r2SCAN+rVV10//rev-vdW-DF2 gives the reaction AlH(dmap)* → Al(dmap)* + H* on Al-terminated NiAl(100) (dmap: 1-dimethylamino-2-propoxide) (remark: this method puts whole depositions too far uphill) a ΔrE for separately adsorbed species of 0.01 eV.
optB88-vdW//rev-vdW-DF2 predicts that the reaction HfHCpCl2* → HfCpCl2* + H* on Hf/N-terminated HfN(100) (remark: this method puts whole depositions too far uphill) has a ΔrE for separately adsorbed species of 0.72 eV.
RPBE//r2SCAN+rVV10 predicts that the etch step *Al + *OH + HF(g) + HF(g) → *Al-F + HF(g) + H2O(g) (HF turning OH into H2O, with a second HF as the proton's relay) on Al2O3(1-102) (α phase) with a hydroxylated surface of 4.1 terminal and 4.1 bridging OH per square nanometre (simulation box with 1.22 nm² in-plane area) (remark: not checked against measurements) has an E(separated products) − E(separated reactants) of -0.61 eV, a reaction energy ΔEr (free reactants to adsorbed products, desorption excluded) of -2.08 eV and an energy to remove the two co-adsorbed product molecules to the gas phase of 1.46 eV.
PBE0-D3(BJ) on r2SCAN+rVV10 geometries gives the reaction Si-Si + HBr → Si-Br + H-Si of one molecule with one Si-Si bond in amorphous Si40O70 cell representing SiOₓ at x = 1.75 (reaction at one typical bond 2.38 Å long, with 3 O and 1 Si around the attacked silicon and 3 O and 1 Si around the outgoing one, whose remaining bonds lie 107°, 108° and 118° from the reacting bond) (remark: the same calculation in r2SCAN+rVV10 missed its lab check on reaction energies; the glass is a bond-switching model) an energy change on reaction, starting from the free gas and the gas-free glass (negative when favoured) of 0.42 eV.
RPBE//rev-vdW-DF2 gives the reaction Si3H8* → SiH3SiH2* + SiH3* on Ni-terminated δ-Ni2Si(100) (axes b < a < c) precovered with 13.4 Si per nm² (slab area 1.05 × 10⁻¹⁴ cm² per cell) (remark: not checked against measurements; the surface itself rearranges) a ΔrE for separately adsorbed species of -1.51 eV.
RPBE//r2SCAN+rVV10 predicts that the etch step *TiCl2 + *O + HF(g) + H2O(g) → *TiCl2-F + *O-H + H2O(g), where F is shared with Ti (HF splitting its H-F bond over TiCl2 and O, with H2O as the proton's relay) on chlorinated rutile TiO2(110), with 2.6 terminal Cl and 2.6 bridging Cl per nm² (at a site where one Ti atom starts bonded to O at 1.83, O at 1.84, O at 1.96, O at 2.01, Cl at 2.47, Cl at 2.50 Å, 1.15 nm² cell) (remark: not checked against measurements; includes the strain of a crowded layer; other bonds change too; sensitive to the slab's thickness; the product isn't quite the equation's) has an E_rxn, isolated reactants to isolated products of 0.23 eV, an energy of the adsorbed products relative to the separated reactants, before desorption of -0.13 eV and an E_des(product) of 0.36 eV.
RPBE//r2SCAN+rVV10 gives the reaction Ge2H5* → GeH2* + GeH3* (decomposition of an adsorbed fragment; the group's GeH3 moves to a surface Si atom that is three or more bonds from its site, and its Ge atom bonds to a surface Ge atom that is two bonds from its site) at the two atoms of one dimer (Si-Ge2H5 and Si-H) on otherwise adsorbate-free Si0.5Ge0.5(001) 2×1 surface, epitaxially strained to Si (−2.0%) (slab model with a 2.36 nm² lateral cell) (remark: not checked against measurements; a bare dimer is flat rather than buckled in some state; a state with two lone dangling bonds may have a lower, spin-polarized form; its electronic state is in doubt; one random arrangement of the alloy; other bonds change too; the surface rearranged as it relaxed) an energy change of the reaction of 0.46 eV.
RPBE//rev-vdW-DF2 gives N2O(ads) → N2(ads) + O(ads) on Ru(0001) with 1.3 nm⁻² of preadsorbed 2,3-dimethylbutadiene (1.59 nm² cell, dmbd: 2,3-dimethylbutadiene) (remark: not checked against measurements) a ΔrE for separately adsorbed species of -3.05 eV.